DFT results

Calculations on a nearest-neighbor B_Al–Y_Al pair in 2H-AlN (charge state 0, Cs symmetry) with DFT-r2SCAN yield a minimum B-N bond distance at the defect site of 1.471 angstrom and a net μ_spin of 0 μB.